At the MS1 level, Pd2CuIn [P4/mmm] shows an energy of formation of -0.42 eV/atom.
According to SCAN+rVV10, wolframite-type GaTaO4 has an energy of formation of -2.74 eV/atom.
At the DFT (r2SCAN) level, monoclinic Ga3Al2N2As3 [Cm, No. 8] shows an energy of formation of -0.49 eV/atom.
According to MS2, cubic NaBaHgBi [F-43m, No. 216] (remark: doubtful: it includes the strain energy of another functional's geometry) has an energy of formation of -0.61 eV/atom.